DFT results

When a surface Zn atom (bonded to H and 3 O; 1.6 Å below the adsorbate-free surface's top heavy atom) beside intact adsorbed SiH3(NiPr2) on bare, unpassivated amorphous InGaZnO4 (coverage 0.86 per nm²) is calculated with r2SCAN ΔSCF on r2SCAN+rVV10 geometries (remark: its lab check passed, but had no case like this; one small patch, and a learned potential made the glass; partly dissociated, with a bond stretched by over 18%; at best metastable, as a reacted form is lower; a bond of the surface opens), the core-level Zn 2p3/2 binding-energy shift (relative to the substrate's own line) is 0.10 eV, the initial-state part of the Zn 2p3/2 shift (relative to the substrate's own line) is 0.27 eV and the final-state (screening) part of the Zn 2p3/2 shift (relative to the substrate's own line) is -0.17 eV. When a surface Zn atom (bonded to 3 O, and to Cl of the adsorbate; 1.4 Å below the adsorbate-free surface's top heavy atom; one of 3 alike) beside reacted BCl3 (split into BCl (on O) and 2 × Cl (on Zn)) on ZnO(0001) (wurtzite, hydroxylated, 5.6 bridging OH/nm²) (coverage 0.92 per nm²) is calculated with HSE06 ΔSCF on r2SCAN+rVV10 geometries (remark: its lab check passed, but had no case like this; the slab has an unscreened polarization field; the slab's own field lowers the top's lines by roughly 0.2 eV against the substrate's; other products may be lower), the core-level Zn 2p3/2 binding-energy shift (relative to the substrate's own line) is 0.48 eV. When a Zn atom (bonded to 3 Ir of the surface) of the adsorbed product of the step ZnEt* → Zn* + Et* (earlier: ZnEt2 dissociates at its bond to Et) on pristine iridium (111) substrate (coverage 0.98 per nm²) is calculated with PBEsol ΔSCF on r2SCAN+rVV10 geometries (remark: not checked against measurements; the product may have lower forms), the core-level Zn 2p3/2 binding-energy shift (relative to Zn bonded to 2 C in gaseous ZnEt2, after adding the adsorbate-free surface's work function) is -1.62 eV. When a Zn atom (in C2H5Zn; bonded to C, and to 3 Cu of the surface) of reacted ZnEt2 (split into C2H5Zn (on Cu) and C2H5 (on Cu)) on pristine copper (111) substrate (coverage 0.67 per nm²) is calculated with PBEsol ΔSCF on r2SCAN+rVV10 geometries (remark: not checked against measurements; other products may be lower), the core-level Zn 2p3/2 binding-energy shift (relative to Zn bonded to 2 C in gaseous ZnEt2, after adding the adsorbate-free surface's work function) is -2.18 eV. When a Zn atom (bonded to 2 Cl, and to 2 O of the surface) of intact adsorbed ZnCl2 on (101) surface of α-cristobalite SiO2 with a single-silanol density of 4.9 nm⁻² (coverage 0.61 per nm²) is calculated with r2SCAN ΔSCF on r2SCAN+rVV10 geometries (remark: not checked against measurements), the core-level Zn 2p3/2 binding-energy shift (relative to Zn bonded to 2 Cl in gaseous ZnCl2) is -2.43 eV, the initial-state part of the Zn 2p3/2 shift (relative to Zn bonded to 2 Cl in gaseous ZnCl2) is -1.78 eV and the final-state (screening) part of the Zn 2p3/2 shift (relative to Zn bonded to 2 Cl in gaseous ZnCl2) is -0.65 eV.